First-principles data

formula	system	method	remark	core-level Mg 2p3/2 binding-energy shift (relative to the substrate's own line) [eV]
clean (100)-oriented MgO surface	surface Mg atom (bonded to 4 O, and to 2 F of the adsorbate; 0.2 Å above the adsorbate-free surface's top heavy atom) beside reacted CF2 (split into CO (with O from the slab, on Mg) and 2 × F (on Mg)), adsorbed at an areal density of 0.71/nm²	PBEsol ΔSCF on r²SCAN+rVV10 geometries	its lab check passed, but had no case like this; other products may be lower	0.49